At the r²SCAN level, orthorhombic NbV6W5 in Immm shows an absorptive part of the interband relative permittivity at 3 eV of 21 and an absorptive part of the interband relative permittivity at 5 eV of 23.
At the r²SCAN level, tetragonal CuAu5Bi in P4/mmm shows an absorptive part of the interband relative permittivity at 0.5 eV of 102, an absorptive part of the interband relative permittivity at 0.75 eV of 62, an absorptive part of the interband relative permittivity at 1 eV of 39, an absorptive part of the interband relative permittivity at 1.25 eV of 27, an absorptive part of the interband relative permittivity at 1.5 eV of 18 and an absorptive part of the interband relative permittivity at 2 eV of 14.
At the r2SCAN+rVV10 level, TiSnS4 in P2/m shows an absorptive part of the interband relative permittivity at 3 eV of 4.7 and an absorptive part of the interband relative permittivity at 5 eV of 6.3.
At the r²SCAN level, monoclinic Y2HfAu6 in C2/m shows an absorptive part of the interband relative permittivity at 0.5 eV of 82, an absorptive part of the interband relative permittivity at 0.75 eV of 49, an absorptive part of the interband relative permittivity at 1 eV of 30, an absorptive part of the interband relative permittivity at 1.25 eV of 21, an absorptive part of the interband relative permittivity at 1.5 eV of 15 and an absorptive part of the interband relative permittivity at 2 eV of 17.
According to r²SCAN, TiMoPt2 in P4/mmm has an absorptive part of the interband relative permittivity at 0.5 eV of 35, an absorptive part of the interband relative permittivity at 0.75 eV of 37, an absorptive part of the interband relative permittivity at 1 eV of 35, an absorptive part of the interband relative permittivity at 1.25 eV of 41, an absorptive part of the interband relative permittivity at 1.5 eV of 41 and an absorptive part of the interband relative permittivity at 2 eV of 38.
According to r²SCAN, Ti2CrCoIr2Ga2 in P-4m2 has an absorptive part of the interband relative permittivity at 0.5 eV of 18, an absorptive part of the interband relative permittivity at 0.75 eV of 19, an absorptive part of the interband relative permittivity at 1 eV of 21, an absorptive part of the interband relative permittivity at 1.25 eV of 18, an absorptive part of the interband relative permittivity at 1.5 eV of 18 and an absorptive part of the interband relative permittivity at 2 eV of 19.
At the r²SCAN level, WPd4Ag in Pmmm shows an absorptive part of the interband relative permittivity at 3 eV of 21 and an absorptive part of the interband relative permittivity at 5 eV of 5.4.
According to r²SCAN, orthorhombic Y4GeCBi in Cmcm has an absorptive part of the interband relative permittivity at 0.5 eV of 29, an absorptive part of the interband relative permittivity at 0.75 eV of 20, an absorptive part of the interband relative permittivity at 1 eV of 14, an absorptive part of the interband relative permittivity at 1.25 eV of 11, an absorptive part of the interband relative permittivity at 1.5 eV of 9.7 and an absorptive part of the interband relative permittivity at 2 eV of 12.
According to r²SCAN, cubic Sc6Co7Al16 in Fm-3m has an absorptive part of the interband relative permittivity at 3 eV of 13 and an absorptive part of the interband relative permittivity at 5 eV of 12.
At the r²SCAN level, orthorhombic Nb2MoCr in Imma shows an absorptive part of the interband relative permittivity at 3 eV of 23 and an absorptive part of the interband relative permittivity at 5 eV of 17.
At the r²SCAN level, monoclinic Zr4Ir3Pt in Pm shows an absorptive part of the interband relative permittivity at 3 eV of 20 and an absorptive part of the interband relative permittivity at 5 eV of 14.
According to r2SCAN+rVV10, monoclinic Y3GeTe2 in C2/m has an absorptive part of the interband relative permittivity at 3 eV of 6.9 and an absorptive part of the interband relative permittivity at 5 eV of 9.9.